DFT results

tetragonal silicon diselenide (space group I-42d), Ni replacing Si; hybrid DFT (HSE06); charge-state transition level (0/1+) referenced to the VBM 0.02 eV; donor ionization energy (0/1+) 3.25 eV; acceptor ionization energy (1−/0) 0.75 eV; charge-state transition level (1−/0) under the CBM 2.52 eV; charge-state transition level (2−/1−) referenced to the VBM 1.61 eV; charge-state transition level (2−/1−) under the CBM 1.67 eV
c-indium oxide, Si replacing In paired with Si replacing In; hybrid DFT (HSE06); charge-state transition level (2+/3+) referenced to the VBM 0.29 eV; charge-state transition level (2+/3+) under the CBM 2.32 eV
cubic MgCd3S4 (space group P-43m), Er replacing Cd, in the growth that favours it most; r²SCAN+rVV10 with HSE06 band edges; formation energy (E_F = E_g/2) 0.41 eV
diamond cubic Si (space group Fd-3m), Sn on Si's site next to interstitial Cr; hybrid DFT (HSE06) (remark: shallow levels aren't counted); q (only stable state) 1 e
monoclinic Ag3P11 (space group Cm), (1 1 -1) surface plane, top layer a half-occupied layer of Ag, then P, from the bulk band edges; DFT (r2SCAN); ionization energy 4.80 eV
α-quartz SiO2 (space group P3221), As on Si's site next to C on Si's site; DFT (r2SCAN); metastable charge-state transition level (0/1+) referenced to the VBM 3.31 eV
tetragonal Ba3CrO5 (space group I4/mcm), (1 0 1) surface plane, top layer a half-occupied layer of O, then O and Ba; r²SCAN+U; specific surface energy 0.68 J/m²
Hg0.633Ge0.367Te (space group F-43m), random mixed crystal; r²SCAN+rVV10 (remark: The cell didn't keep the structure that is given, since its atoms moved up to 1.7 Å from their sites and it was strained by 25%, so its values are those of a distorted form); heat of formation -0.04 eV per atom